Relaxed structures from a DFT study of an ordered monolayer of the carboxylic acid C9H18O2 (R-COOH → RCOO* + H*, R = octyl, H* on a surface anion) on bare wurtzite ZnO(10-10)

They can include metastable forms, forms that only their symmetry keeps from distorting, and reference structures, such as a clean host or a free molecule. Many lattices were held, and may come from another functional. Learned potentials proposed many of the starting structures, and made any amorphous part.

A slab (27 C, 54 H, 38 O and 32 Zn atoms), relaxed in rev-vdW-DF2 with the first 32 atoms held:
151
Lattice="-6.4513 5.1962 0 -6.4513 -5.1962 0 0 0 42" pbc="T T F"
O -8.066 -3.225 1
O -4.84 -3.225 1
O -8.066 1.972 1
O -4.84 1.971 1
Zn -11.295 0.163 1.344
Zn -8.07 0.163 1.344
Zn -4.844 0.163 1.344
Zn -1.618 0.163 1.344
Zn -6.453 -2.618 1.815
Zn -9.678 2.578 1.815
Zn -6.453 2.578 1.815
Zn -3.227 2.578 1.815
O -9.682 -0.655 1.964
O -6.457 -0.655 1.964
O -3.231 -0.655 1.964
O -6.457 4.541 1.964
O -6.449 -3.255 3.765
O -9.674 1.941 3.765
O -6.449 1.941 3.765
O -3.223 1.941 3.765
Zn -9.678 -0.017 3.878
Zn -6.452 -0.017 3.878
Zn -3.227 -0.017 3.878
Zn -6.452 5.179 3.878
Zn -8.061 -2.64 4.675
Zn -4.836 -2.64 4.675
Zn -8.061 2.556 4.675
Zn -4.836 2.556 4.675
O -11.29 -0.666 4.758
O -8.065 -0.666 4.758
O -4.839 -0.666 4.758
O -1.613 -0.666 4.758
O -8.072 -3.263 6.584
O -4.812 -3.244 6.594
Zn -11.289 -0.03 6.641
Zn -8.069 -0.024 6.639
Zn -4.84 -0.03 6.648
O -8.068 1.956 6.614
O -4.84 1.951 6.605
Zn -1.613 -0.055 6.66
Zn -6.45 -2.643 7.528
O -9.678 -0.677 7.593
O -6.462 -0.65 7.604
O -3.242 -0.65 7.614
Zn -6.45 2.542 7.605
Zn -3.219 2.52 7.594
Zn -9.672 2.562 7.62
O -6.431 4.526 7.593
O -6.439 -3.267 9.389
Zn -9.653 -0.027 9.433
Zn -3.161 -0.066 9.528
Zn -6.473 -0.037 9.478
Zn -0.08 -0.049 9.481
O -9.672 1.933 9.532
O -6.449 1.932 9.513
O -3.206 1.939 9.504
Zn -4.872 -2.707 10.449
O -11.276 -0.682 10.429
O -8.078 -0.745 10.4
O -4.854 -0.707 10.426
O -1.6 -0.672 10.422
Zn -8.018 -2.767 10.485
Zn -4.839 2.455 10.493
Zn -8.059 2.612 10.557
H -8.275 -0.376 11.375
H -11.243 -0.349 11.355
H -4.881 -0.336 11.41
O -5.262 -3.436 12.25
O -7.525 -3.158 12.347
O -4.545 2.321 12.396
O -7.969 2.147 12.454
O -8.778 0.037 12.668
O -4.927 0.121 12.809
C -6.389 -3.391 12.87
C -8.427 1.16 13.136
C -4.63 1.296 13.17
C -6.361 -3.578 14.37
H -7.111 -4.342 14.647
H -10.558 -1.503 14.611
C -8.495 1.356 14.638
C -4.321 1.542 14.632
H -8.184 3.495 14.629
H -5.365 -3.937 14.673
H -7.712 -1.929 14.748
H -6.009 -1.462 14.668
H -3.231 1.378 14.744
H -3.427 -2.175 14.771
H -5.757 3.136 14.917
H -9.189 0.603 15.047
H -7.491 1.085 15.022
C -6.696 -2.239 15.055
C -8.857 2.764 15.111
H -4.812 0.749 15.22
C -4.695 2.931 15.151
C -6.596 -2.304 16.579
C -8.757 2.873 16.633
H -2.081 -0.17 16.721
C -4.47 3.035 16.659
H -6.324 -0.173 16.817
H -10.741 -0.005 16.802
H -5.568 -2.594 16.873
H -9.854 -2.355 16.888
H -3.746 -0.731 16.923
H -7.72 2.634 16.945
H -7.259 -3.104 16.965
H -8.001 -0.706 16.969
H -5.94 4.588 17.009
H -9.394 2.095 17.101
C -6.962 -0.975 17.24
C -2.697 -0.959 17.197
H -5.035 2.227 17.167
C -11.333 -0.819 17.264
C -2.538 -0.882 18.716
C -6.82 -0.967 18.762
C -11.158 -0.783 18.782
H -2.339 1.27 18.85
H -6.56 1.174 18.94
H -5.779 -1.226 19.038
H -1.485 -1.103 18.984
H -10.104 -1.017 19.033
H -10.931 1.36 18.989
H -8.235 0.638 19.102
H -3.994 0.686 19.051
H -6.144 -4.404 19.162
H -7.456 -1.764 19.196
H -3.141 -1.685 19.185
H -5.309 3.6 19.233
C -2.941 0.464 19.315
C -7.194 0.379 19.384
C -11.547 0.547 19.423
C -2.777 0.524 20.835
C -7.058 0.421 20.906
C -11.389 0.554 20.945
H -9.018 -2.507 21.001
H -1.725 0.298 21.095
H -6.78 2.579 21.087
H -4.672 -2.49 21.184
H -6.02 0.16 21.187
H -10.346 0.293 21.203
H -4.232 2.107 21.204
H -3.382 -0.279 21.297
H -8.468 2.052 21.251
H -6.355 -3.034 21.358
H -7.699 -0.362 21.352
H -12.017 -0.248 21.378
C -3.178 1.875 21.426
C -7.427 1.783 21.495
C -5.308 -3.301 21.578
H -3.051 1.896 22.519
H -7.323 1.797 22.591
H -5.187 -3.32 22.672

A slab (27 C, 54 H, 38 O and 32 Zn atoms), relaxed in rev-vdW-DF2 with the first 32 atoms held:
151
Lattice="-9.677 5.1962 0 -3.2257 -5.1962 0 0 0 42" pbc="T T F"
O -4.84 -3.225 1
O -11.292 1.971 1
O -8.066 1.971 1
O -4.84 1.972 1
Zn -11.295 0.163 1.344
Zn -8.07 0.163 1.344
Zn -4.844 0.163 1.344
Zn -1.618 0.163 1.344
Zn -6.453 -2.618 1.815
Zn -3.227 -2.618 1.815
Zn -9.678 2.578 1.815
Zn -6.453 2.578 1.815
O -9.682 -0.655 1.964
O -6.457 -0.655 1.964
O -3.231 -0.655 1.964
O -9.682 4.541 1.964
O -6.449 -3.256 3.765
O -3.223 -3.256 3.765
O -9.674 1.941 3.765
O -6.449 1.941 3.765
Zn -9.678 -0.017 3.878
Zn -6.452 -0.017 3.878
Zn -3.227 -0.017 3.878
Zn -9.678 5.179 3.878
Zn -4.836 -2.64 4.675
Zn -11.287 2.556 4.675
Zn -8.061 2.556 4.675
Zn -4.836 2.556 4.675
O -11.29 -0.666 4.758
O -8.065 -0.666 4.758
O -4.839 -0.666 4.758
O -1.613 -0.666 4.758
O -4.832 -3.24 6.611
Zn -8.071 -0.024 6.641
Zn -4.832 -0.047 6.644
O -11.296 1.945 6.579
O -4.827 1.936 6.608
O -8.046 1.954 6.592
Zn -11.29 -0.037 6.657
Zn -1.613 -0.03 6.65
Zn -9.682 2.57 7.542
Zn -6.445 -2.668 7.604
Zn -3.208 -2.675 7.614
O -9.664 -0.666 7.593
O -6.456 -0.676 7.588
O -3.225 -0.671 7.612
Zn -6.441 2.554 7.588
O -9.686 4.559 7.613
Zn -6.448 -0.01 9.419
O -9.681 1.925 9.389
O -6.423 -3.261 9.529
O -3.178 -3.266 9.513
Zn -3.207 -0.051 9.476
Zn -9.77 -0.039 9.483
O -6.422 1.949 9.505
Zn -9.605 5.127 9.537
O -8.05 -0.68 10.403
O -4.855 -0.701 10.382
O -1.617 -0.736 10.431
Zn -8.102 2.604 10.41
Zn -4.808 -2.722 10.53
O -11.272 -0.691 10.465
Zn -11.23 2.434 10.536
Zn -4.836 2.482 10.537
H -4.984 -0.316 11.344
H -8.05 -0.241 11.289
H -1.67 -0.345 11.397
O -8.441 1.54 12.065
O -4.187 -2.917 12.356
O -10.657 1.98 12.384
O -4.591 2.338 12.45
O -5.337 0.211 12.689
O -1.74 0.195 12.786
C -9.503 1.627 12.788
C -4.348 -3.947 13.112
C -4.857 1.282 13.148
C -9.302 1.358 14.259
H -7.86 2.975 14.311
H -2.861 -4.593 14.444
H -2.511 -2.114 14.355
H -8.579 0.531 14.367
C -3.726 -3.901 14.492
H -6.499 -2.099 14.57
C -4.538 1.338 14.627
H -10.255 1.077 14.733
H -3.749 0.576 14.774
H -9.489 3.434 14.849
C -8.728 2.634 14.908
C -3.279 -2.543 15.022
H -4.131 -1.84 14.999
H -8.143 -1.785 15.127
H -4.443 -4.379 15.182
C -7.313 -2.514 15.192
H -5.422 0.951 15.167
H -10.181 -1.069 16.386
H -7.509 1.649 16.399
C -8.296 2.428 16.358
C -2.753 -2.683 16.453
H -1.468 -0.943 16.476
H -11.598 1.781 16.47
C -6.856 -2.655 16.645
H -6.021 -3.381 16.691
H -5.601 -0.892 16.692
H -9.147 2.036 16.949
C -7.776 3.713 17.005
H -8.58 4.475 16.998
H -3.547 -3.124 17.09
C -2.278 -1.38 17.092
H -3.104 -0.642 17.083
H -4.447 2.096 17.248
C -6.41 -1.347 17.296
H -7.249 -0.623 17.283
H -6.451 2.776 18.435
C -7.278 3.512 18.436
C -1.783 -1.572 18.526
H -9.219 0.059 18.505
H -10.63 2.891 18.53
H -0.513 0.181 18.598
H -5.087 -2.263 18.741
C -5.924 -1.538 18.734
H -4.664 0.221 18.821
H -8.088 3.061 19.042
H -2.592 -2.029 19.129
C -10.032 -0.394 19.107
H -10.858 0.344 19.106
C -1.318 -0.283 19.202
H -2.15 0.449 19.211
H -6.733 -2.003 19.331
C -5.474 -0.246 19.416
H -6.31 0.481 19.415
H -8.712 -1.337 20.533
C -9.54 -0.603 20.54
C -0.815 -0.499 20.631
H -8.251 1.155 20.643
H -9.657 3.972 20.612
H -2.775 -3.92 20.736
H -4.154 -1.185 20.844
C -4.988 -0.459 20.85
H -3.728 1.318 20.953
H -10.349 -1.062 21.138
H -1.615 -0.972 21.23
C -9.074 0.689 21.21
C -3.584 -4.404 21.309
H -9.894 1.424 21.268
H -4.414 -3.682 21.384
H -5.797 -0.927 21.443
C -4.536 0.835 21.527
H -5.368 1.555 21.599
H -8.713 0.509 22.235
H -3.208 -4.59 22.328
H -4.159 0.654 22.546

A slab (27 C, 54 H, 38 O and 32 Zn atoms), relaxed in rev-vdW-DF2 with the first 32 atoms held:
151
Lattice="-9.677 5.1962 0 -3.2257 -5.1962 0 0 0 42" pbc="T T F"
O -4.84 -3.225 1
O -11.292 1.971 1
O -8.066 1.971 1
O -4.84 1.972 1
Zn -11.295 0.163 1.344
Zn -8.07 0.163 1.344
Zn -4.844 0.163 1.344
Zn -1.618 0.163 1.344
Zn -6.453 -2.618 1.815
Zn -3.227 -2.618 1.815
Zn -9.678 2.578 1.815
Zn -6.453 2.578 1.815
O -9.682 -0.655 1.964
O -6.457 -0.655 1.964
O -3.231 -0.655 1.964
O -9.682 4.541 1.964
O -6.449 -3.256 3.765
O -3.223 -3.256 3.765
O -9.674 1.941 3.765
O -6.449 1.941 3.765
Zn -9.678 -0.017 3.878
Zn -6.452 -0.017 3.878
Zn -3.227 -0.017 3.878
Zn -9.678 5.179 3.878
Zn -4.836 -2.64 4.675
Zn -11.287 2.556 4.675
Zn -8.061 2.556 4.675
Zn -4.836 2.556 4.675
O -11.29 -0.666 4.758
O -8.065 -0.666 4.758
O -4.839 -0.666 4.758
O -1.613 -0.666 4.758
O -4.854 -3.247 6.59
Zn -4.846 -0.022 6.637
Zn -1.593 -0.031 6.635
O -11.261 1.922 6.577
O -8.055 1.961 6.616
O -4.853 1.957 6.615
Zn -11.275 -0.065 6.666
Zn -8.063 -0.021 6.65
Zn -3.203 -2.672 7.52
Zn -6.459 -2.647 7.584
O -6.443 -0.662 7.608
O -3.219 -0.676 7.56
O -9.65 -0.642 7.633
Zn -9.68 2.52 7.625
Zn -6.46 2.57 7.631
O -9.689 4.515 7.594
O -3.196 -3.284 9.388
Zn -3.205 -0.067 9.403
O -6.448 -3.292 9.494
Zn -6.449 -0.012 9.464
O -6.466 1.946 9.539
O -9.688 1.962 9.535
Zn -9.572 5.115 9.482
Zn -9.7 -0.034 9.554
Zn -4.788 -2.734 10.397
O -8.021 -0.724 10.421
O -4.819 -0.748 10.359
O -1.614 -0.726 10.438
O -11.267 -0.639 10.45
Zn -11.312 2.387 10.537
Zn -4.831 2.469 10.526
Zn -8.066 2.636 10.572
H -4.608 -0.389 11.336
H -1.641 -0.311 11.333
H -7.887 -0.334 11.383
O -4.441 -3.574 12.155
O -2.224 -3.103 12.402
O -4.902 2.12 12.434
O -8.604 2.204 12.408
O -4.124 -0.002 12.623
O -7.593 0.203 12.734
C -3.355 -3.487 12.841
C -4.553 1.087 13.109
C -8.269 1.197 13.131
C -3.478 -3.82 14.31
H -4.136 -4.7 14.415
H -5.037 -2.336 14.548
H -10.197 2.786 14.495
H -9.5 0.378 14.633
C -8.747 1.189 14.571
C -4.687 1.166 14.615
H -12.162 1.132 14.719
H -6.135 2.765 14.66
H -3.419 -1.746 14.931
H -5.356 0.331 14.896
C -4.092 -2.615 15.049
H -7.713 -1.902 14.971
H -3.7 0.905 15.044
H -8.585 3.304 14.996
C -9.328 2.492 15.109
H -7.903 0.842 15.193
C -5.205 2.481 15.185
C -4.352 -2.876 16.532
H -5.046 -3.732 16.645
H -1.53 -1.265 16.641
C -9.727 2.35 16.579
H -5.86 -1.338 16.712
H -10.464 1.528 16.681
C -5.467 2.365 16.686
H -10.164 -1.248 16.778
H -6.175 1.531 16.866
H -3.411 -3.179 17.033
H -4.228 -0.8 17.125
H -9.576 4.447 17.095
C -4.933 -1.647 17.235
H -8.528 -0.733 17.204
H -8.844 2.03 17.168
H -4.532 2.076 17.208
C -10.305 3.619 17.203
C -9.253 -1.562 17.325
C -5.243 -1.854 18.717
C -10.655 3.438 18.681
H -5.961 -2.689 18.833
H -1.703 -2.589 18.785
C -9.587 -1.74 18.805
H -6.721 -0.278 18.843
H -2.456 -0.18 18.804
H -11.065 -0.163 18.914
H -7.084 2.623 18.917
H -4.322 -2.17 19.246
H -0.821 0.326 19.247
H -9.749 3.114 19.23
H -8.676 -2.059 19.35
C -1.546 -0.506 19.347
H -5.086 0.233 19.272
C -5.809 -0.599 19.385
H -9.433 0.346 19.359
C -10.158 -0.486 19.463
C -1.885 -0.709 20.825
H -2.613 -1.537 20.919
C -6.144 -0.78 20.866
C -10.503 -0.677 20.94
H -6.869 -1.608 20.977
H -7.625 0.818 20.989
H -3.357 0.894 20.979
H -8.012 3.698 21.038
H -11.964 0.938 21.072
H -5.235 -1.099 21.41
H -0.977 -1.043 21.362
H -5.983 1.318 21.447
H -4.939 -3.823 21.454
H -9.6 -1.012 21.485
C -6.708 0.488 21.505
C -2.443 0.548 21.49
H -10.318 1.411 21.545
C -11.054 0.591 21.591
H -2.697 0.371 22.547
H -6.957 0.335 22.567
H -11.313 0.43 22.649

A slab (27 C, 54 H, 38 O and 32 Zn atoms), relaxed in rev-vdW-DF2 with the first 32 atoms held:
151
Lattice="12.9026 0 0 0 5.1962 0 0 0 42" pbc="T T F"
O 1.611 1.972 1
O 4.837 1.972 1
O 8.062 1.972 1
O 11.288 1.972 1
Zn 1.607 0.163 1.344
Zn 4.833 0.163 1.344
Zn 8.059 0.163 1.344
Zn 11.284 0.163 1.344
Zn 3.224 2.578 1.815
Zn 6.45 2.578 1.815
Zn 9.675 2.578 1.815
Zn 12.901 2.578 1.815
O 3.22 4.541 1.964
O 6.446 4.541 1.964
O 9.671 4.541 1.964
O 12.897 4.541 1.964
O 0.003 1.941 3.765
O 3.228 1.941 3.765
O 6.454 1.941 3.765
O 9.68 1.941 3.765
Zn -0.001 5.179 3.878
Zn 3.225 5.179 3.878
Zn 6.45 5.179 3.878
Zn 9.676 5.179 3.878
Zn 1.616 2.556 4.675
Zn 4.841 2.556 4.675
Zn 8.067 2.556 4.675
Zn 11.293 2.556 4.675
O 1.612 4.53 4.758
O 4.838 4.53 4.758
O 8.064 4.53 4.758
O 11.289 4.53 4.758
O 1.634 1.939 6.583
O 11.298 1.95 6.598
O 4.825 1.955 6.618
O 8.069 1.957 6.602
Zn 1.62 5.158 6.643
Zn 4.816 5.169 6.638
Zn 8.085 5.17 6.644
Zn 11.287 5.16 6.655
Zn 0.02 2.538 7.585
Zn 3.202 2.521 7.624
Zn 6.459 2.554 7.572
Zn 9.691 2.556 7.601
O 0.019 4.528 7.572
O 3.229 4.519 7.639
O 6.438 4.543 7.573
O 9.671 4.546 7.608
Zn 6.491 0.002 9.404
Zn 12.822 5.161 9.449
O 0.088 1.93 9.453
O 3.18 1.918 9.534
O 9.701 1.947 9.49
O 6.461 1.97 9.493
Zn 3.175 5.15 9.485
Zn 9.771 5.16 9.529
O 8.057 4.501 10.35
Zn 11.354 2.615 10.408
O 4.868 4.517 10.433
O 11.32 4.529 10.426
Zn 4.829 2.499 10.476
Zn 8.106 2.494 10.519
O 1.591 4.425 10.459
Zn 1.595 2.417 10.717
H 1.464 4.895 11.33
H 7.935 4.865 11.333
H 4.887 4.955 11.323
O 0.843 1.116 12.178
O 4.812 1.468 12.186
O 11.677 2.016 12.278
O 8.319 2.243 12.427
O 3.067 2.852 12.425
C 12.532 1.144 12.622
O 7.668 0.086 12.683
C 3.805 1.92 12.868
H 11.47 4.582 12.95
C 8.091 1.187 13.129
C 12.048 0.087 13.587
H 0.858 3.947 13.772
H 2.529 0.772 14.042
H 4.774 4.731 13.995
H 11.304 0.577 14.238
C 3.5 1.279 14.195
C 0.166 4.517 14.421
C 8.358 1.305 14.62
C 4.525 0.296 14.756
H 9.266 1.919 14.754
H 11.724 2.87 14.814
H 3.291 2.094 14.912
H 9.295 4.572 14.868
H 0.785 0.029 15.002
H 5.47 0.821 14.982
H 7.536 1.911 15.051
H 7.559 4.561 15.117
C 8.469 5.15 15.324
C 12.358 3.569 15.392
H 1.104 2.197 15.675
H 3.05 4.272 15.744
H 5.295 3.094 15.981
H 11.663 4.157 16.023
C 3.975 4.817 16.013
C 0.403 2.784 16.298
H 3.665 0.398 16.74
H 11.957 1.138 16.684
C 4.939 3.855 16.705
C 8.684 0.073 16.831
H 1.028 3.491 16.877
H 9.578 0.693 17.041
H 5.841 4.406 17.034
H 9.722 3.392 17.11
H 7.833 0.622 17.283
C 12.576 1.851 17.263
H 7.972 3.27 17.272
C 8.837 3.913 17.522
H 1.324 0.487 17.596
H 3.397 2.608 17.565
H 11.864 2.441 17.871
C 4.291 3.166 17.907
H 5.593 1.435 17.987
C 0.601 1.074 18.197
H 12.151 4.623 18.547
H 3.912 3.941 18.602
C 5.213 2.219 18.672
H 1.205 1.785 18.791
H 6.105 2.774 19.023
C 8.97 4.021 19.041
C 12.75 0.139 19.143
H 10.083 2.188 19.331
H 9.811 4.696 19.286
H 3.634 1.005 19.512
H 8.339 1.999 19.503
H 1.507 3.976 19.545
H 8.066 4.511 19.453
H 12.021 0.732 19.727
C 9.179 2.679 19.741
C 4.523 1.56 19.868
H 5.813 5.002 20.005
C 0.761 4.569 20.099
H 4.14 2.351 20.54
C 5.437 0.618 20.65
H 0.188 3.875 20.737
H 1.311 0.062 20.761
H 6.313 1.157 21.048
C 9.317 2.803 21.26
H 4.914 0.155 21.501
H 10.164 3.475 21.493
H 10.421 0.948 21.58
H 8.417 3.301 21.666
H 8.664 0.786 21.773
C 9.518 1.458 21.956
H 9.629 1.574 23.045

A slab (18 C, 36 H, 28 O and 24 Zn atoms), relaxed in rev-vdW-DF2 with the first 24 atoms held:
106
Lattice="-6.4513 5.1962 0 -3.2257 -5.1962 0 0 0 42" pbc="T T F"
O -4.84 -3.225 1
O -8.066 1.972 1
O -4.84 1.972 1
Zn -8.07 0.163 1.344
Zn -4.844 0.163 1.344
Zn -1.618 0.163 1.344
Zn -3.227 -2.618 1.815
Zn -6.453 2.578 1.815
Zn -3.227 2.578 1.815
O -6.457 -0.655 1.964
O -3.231 -0.655 1.964
O -6.457 4.541 1.964
O -3.223 -3.256 3.765
O -6.449 1.941 3.765
O -3.223 1.941 3.765
Zn -6.452 -0.017 3.878
Zn -3.227 -0.017 3.878
Zn -6.452 5.179 3.878
Zn -4.836 -2.64 4.675
Zn -8.061 2.556 4.675
Zn -4.836 2.556 4.675
O -8.065 -0.666 4.758
O -4.839 -0.666 4.758
O -1.613 -0.666 4.758
O -4.823 -3.248 6.594
Zn -8.066 -0.031 6.646
Zn -1.617 -0.032 6.644
O -8.071 1.951 6.613
O -4.852 1.952 6.589
Zn -4.836 -0.032 6.65
Zn -3.225 2.574 7.537
Zn -3.229 -2.65 7.612
O -3.217 -0.671 7.588
O -6.457 -0.632 7.609
Zn -6.454 2.525 7.605
O -6.456 4.525 7.603
O -3.236 1.92 9.384
Zn -6.437 5.183 9.441
O -3.233 -3.247 9.542
Zn -6.366 -0.054 9.525
Zn -3.326 -0.048 9.47
O -6.45 1.95 9.527
O -8.072 -0.695 10.401
O -1.612 -0.677 10.406
Zn -4.916 -2.598 10.469
O -4.824 -0.696 10.462
Zn -8.072 2.48 10.538
Zn -4.794 2.493 10.459
H -1.635 -0.237 11.291
H -8.043 -0.322 11.38
O -2.113 1.497 12.106
O -4.341 1.937 12.3
O -7.834 2.38 12.462
C -3.256 1.408 12.696
O -7.912 0.133 12.775
C -7.709 1.31 13.177
H -3.178 -0.479 13.645
C -3.294 0.577 13.961
H -4.294 0.678 14.41
H -5.737 2.959 14.43
H -1.209 0.848 14.458
C -7.324 1.495 14.631
H -5.561 -2.09 14.706
H -7.328 3.653 14.717
H -6.685 0.636 14.903
C -2.19 0.951 14.956
C -6.668 2.819 15.009
H -8.255 1.353 15.215
C -5.567 -2.834 15.527
H -2.204 0.221 15.785
H -3.487 -2.496 16.024
H -3.332 2.453 16.014
C -4.469 -2.496 16.539
H -7.995 -0.881 16.464
H -4.713 -0.346 16.501
C -6.386 2.874 16.512
H -6.369 5.03 16.679
H -5.74 2.02 16.798
C -5.736 4.175 16.983
H -7.334 2.723 17.066
H -4.414 -3.303 17.296
C -4.663 -1.159 17.252
H -5.643 -1.157 17.767
H -2.57 -0.932 17.769
H -3.674 1.301 18.084
C -3.558 -0.846 18.264
H -7.205 0.544 18.502
C -5.523 4.219 18.496
H -8.841 1.176 18.702
H -4.853 3.389 18.797
C -3.685 0.543 18.89
C -8.172 0.345 19.002
H -6.487 4.024 19.004
H -3.563 -1.614 19.062
H -4.674 0.634 19.378
H -1.584 0.789 19.433
C -2.581 0.856 19.9
H -2.688 1.872 20.316
C -7.978 0.377 20.518
H -6.435 1.92 20.582
H -2.599 0.146 20.743
H -8.089 2.544 20.748
H -7.3 -0.446 20.814
H -8.945 0.165 21.011
C -7.423 1.709 21.023
H -7.31 1.715 22.118

A slab (18 C, 36 H, 28 O and 24 Zn atoms), relaxed in rev-vdW-DF2 with the first 24 atoms held:
106
Lattice="9.677 0 0 0 5.1962 0 0 0 42" pbc="T T F"
O 1.611 1.972 1
O 4.837 1.972 1
O 8.062 1.972 1
Zn 1.607 0.163 1.344
Zn 4.833 0.163 1.344
Zn 8.059 0.163 1.344
Zn 3.224 2.578 1.815
Zn 6.45 2.578 1.815
Zn 9.676 2.578 1.815
O 3.22 4.541 1.964
O 6.446 4.541 1.964
O 9.671 4.541 1.964
O 0.003 1.941 3.765
O 3.228 1.941 3.765
O 6.454 1.941 3.765
Zn -0.001 5.179 3.878
Zn 3.225 5.179 3.878
Zn 6.45 5.179 3.878
Zn 1.616 2.556 4.675
Zn 4.841 2.556 4.675
Zn 8.067 2.556 4.675
O 1.612 4.53 4.758
O 4.838 4.53 4.758
O 8.064 4.53 4.758
O 8.05 1.94 6.582
O 1.612 1.953 6.598
O 4.864 1.954 6.611
Zn 1.615 5.164 6.649
Zn 4.856 5.168 6.65
Zn 8.056 5.16 6.641
Zn 6.478 2.52 7.627
Zn 9.658 2.543 7.579
Zn 3.231 2.562 7.567
O 6.458 4.518 7.638
O 9.663 4.532 7.571
O 3.246 4.551 7.59
O 9.595 1.934 9.449
Zn 0.07 5.164 9.449
O 6.509 1.916 9.539
O 3.223 1.966 9.467
Zn 6.499 5.149 9.484
Zn 3.117 5.186 9.473
Zn 1.554 2.626 10.38
O 1.598 4.539 10.401
O 4.827 4.5 10.422
Zn 4.833 2.492 10.457
O 8.091 4.421 10.477
Zn 8.09 2.405 10.729
H 8.248 4.893 11.34
H 4.798 4.952 11.305
O 4.832 1.431 12.145
O 8.954 1.105 12.165
O 1.346 2.006 12.247
O 6.666 2.682 12.456
C 0.493 1.13 12.595
C 5.886 1.754 12.828
H 1.633 4.619 12.935
C 0.987 0.074 13.556
H 9.037 3.827 13.599
H 7.074 0.34 13.796
H 4.741 4.545 13.785
C 6.186 0.944 14.063
H 1.669 0.583 14.26
C 9.64 4.429 14.305
C 5.078 0.032 14.585
H 6.537 1.64 14.844
H 1.39 2.874 14.784
H 8.932 5.084 14.843
H 4.193 0.629 14.873
C 0.651 3.505 15.313
H 8.778 2.003 15.377
H 6.455 3.817 15.45
H 4.143 2.796 15.646
C 5.582 4.415 15.777
H 1.235 4.118 16.027
C 9.35 2.628 16.09
C 4.547 3.489 16.411
H 1.099 1.09 16.633
H 8.603 3.269 16.596
H 5.967 5.104 16.554
H 3.68 4.081 16.766
C 0.35 1.738 17.13
H 8.478 0.226 17.226
H 6.005 2.108 17.208
H 3.739 1.047 17.559
C 5.143 2.698 17.576
H 0.924 2.371 17.834
C 9.047 0.873 17.922
C 4.166 1.764 18.286
H 5.563 3.408 18.314
H 8.297 1.525 18.41
H 0.799 4.553 18.496
H 3.307 2.346 18.673
C 0.048 0.008 18.983
H 5.67 0.41 19.037
H 8.146 3.704 19.111
C 4.82 0.995 19.435
H 3.379 4.557 19.465
H 0.618 0.66 19.671
C 8.736 4.353 19.779
C 3.852 0.067 20.167
H 5.259 1.717 20.15
H 8.025 4.988 20.333
H 9.248 3.706 20.509
H 3.044 0.639 20.651
H 4.36 4.673 20.946

A slab (18 C, 36 H, 28 O and 24 Zn atoms), relaxed in rev-vdW-DF2 with the first 24 atoms held:
106
Lattice="9.677 0 0 0 5.1962 0 0 0 42" pbc="T T F"
O 1.611 1.972 1
O 4.837 1.972 1
O 8.062 1.972 1
Zn 1.607 0.163 1.344
Zn 4.833 0.163 1.344
Zn 8.059 0.163 1.344
Zn 3.224 2.578 1.815
Zn 6.45 2.578 1.815
Zn 9.676 2.578 1.815
O 3.22 4.541 1.964
O 6.446 4.541 1.964
O 9.671 4.541 1.964
O 0.003 1.941 3.765
O 3.228 1.941 3.765
O 6.454 1.941 3.765
Zn -0.001 5.179 3.878
Zn 3.225 5.179 3.878
Zn 6.45 5.179 3.878
Zn 1.616 2.556 4.675
Zn 4.841 2.556 4.675
Zn 8.067 2.556 4.675
O 1.612 4.53 4.758
O 4.838 4.53 4.758
O 8.064 4.53 4.758
O 1.599 1.941 6.583
O 4.856 1.95 6.597
O 8.072 1.953 6.614
Zn 1.606 5.16 6.641
Zn 4.856 5.161 6.651
Zn 8.059 5.166 6.65
Zn 0.016 2.522 7.609
Zn 3.22 2.541 7.563
Zn 6.454 2.557 7.608
O 3.219 4.529 7.557
O 6.468 4.549 7.628
O 9.673 4.518 7.614
O 3.18 1.923 9.425
Zn 3.31 5.15 9.434
O 0.04 1.918 9.522
O 6.453 1.961 9.517
Zn 0.012 5.148 9.456
Zn 6.333 5.178 9.524
Zn 4.778 2.604 10.432
O 1.625 4.422 10.405
O 4.806 4.516 10.44
Zn 8.072 2.49 10.506
O 8.052 4.508 10.451
Zn 1.636 2.425 10.636
H 1.722 4.895 11.277
H 8.086 4.952 11.338
O 2.339 1.139 12.071
O 8.174 1.461 12.209
O 4.476 1.856 12.27
C 3.54 1.049 12.549
O 0.183 2.913 12.488
C 9.164 1.948 12.906
H 3.575 4.174 12.964
H 5.924 4.882 13.285
C 3.792 5.108 13.514
H 9.644 0.203 13.98
C 5.199 5.066 14.098
C 9.433 1.264 14.226
H 3.028 5.167 14.311
H 1.782 1.968 14.416
H 5.454 0.864 14.508
H 8.484 1.243 14.793
H 5.171 3.007 14.779
C 0.894 1.849 15.057
H 7.51 3.837 15.118
C 5.35 4.015 15.199
H 0.63 2.867 15.396
C 6.725 4.074 15.864
H 1.325 5.106 15.906
H 4.569 4.175 15.97
H 6.917 5.119 16.181
C 1.223 0.957 16.256
H 3.352 1.352 16.279
H 6.824 2.103 16.774
H 0.373 0.95 16.965
C 2.504 1.349 16.993
C 6.885 3.165 17.084
H 9.05 3.271 17.141
H 2.421 2.389 17.363
H 6.035 3.328 17.775
C 8.196 3.415 17.831
H 2.806 4.56 17.788
H 4.976 0.574 18.077
H 8.235 4.48 18.134
C 2.82 0.409 18.157
C 4.166 0.682 18.826
H 8.403 1.475 18.762
H 2.011 0.474 18.91
C 8.392 2.539 19.067
H 4.204 1.736 19.163
H 0.885 2.759 19.18
H 7.521 2.653 19.737
H 4.39 3.906 19.682
C 9.676 2.873 19.827
H 6.625 5.078 19.933
C 4.448 4.96 20.015
H 9.661 3.918 20.182
C 5.809 0.023 20.661
H 0.137 2.222 20.704
H 3.647 5.085 20.768
H 5.878 1.058 21.034
H 5.995 4.543 21.51
